Within PBE, PbMgF6 (R-3) is found to have a B_0 of 18 GPa.
Within r²SCAN, LiNbCo2H6 (Fm-3m) (without spin polarization) is found to have a B_0 of 161 GPa.
Ti2OS (P63/mmc) was studied in PBE, where its B_0 equals 156 GPa.
KSb (P2_1/c) was studied in r2SCAN+rVV10, where its B_0 equals 18 GPa.
Within r²SCAN, SrZnO2 (Pnma) is found to have a B_0 of 104 GPa.
TiCoBe2Ge (I4/mmm) was studied in r²SCAN, where its B_0 equals 149 GPa.
Within r²SCAN, Ca3Ru2Ga2Si4 (Immm) is found to have a B_0 of 90 GPa.
CoZnGe (Pnma) was studied in r²SCAN, where its B_0 equals 136 GPa.